Q: What does DFT-r2SCAN give for Mg₃Ag₃Ga₈ in No. 71?
A: The cell volume per atom is 18.0 Å³/atom.

Q: What does r²SCAN+rVV10 give for C₁₄H₁₄MnN₂O₅S₂ in No. 15?
A: The cell volume per atom is 10.0 Å³/atom.

Q: What does DFT-r2SCAN give for Sr₄PdAu₂ in No. 8?
A: The cell volume per atom is 32.6 Å³/atom.

Task: estimate the DFT-r2SCAN result for Y₂TiZnAs₂O₂ in No. 115.
Answer: cell volume per atom 17.2 Å³/atom

Q: What does DFT-r2SCAN give for Y8Al3Ge9 in C2/m?
A: The cell volume per atom is 21.4 Å³/atom.

Task: estimate the DFT-r2SCAN result for HfTiFeIr in F-43m.
Answer: cell volume per atom 15.5 Å³/atom

Task: estimate the DFT-r2SCAN result for TbPt₄In in No. 216.
Answer: cell volume per atom 18.2 Å³/atom

Task: estimate the r²SCAN+U result for TlAg2CuF6 in P-1.
Answer: cell volume per atom 14.5 Å³/atom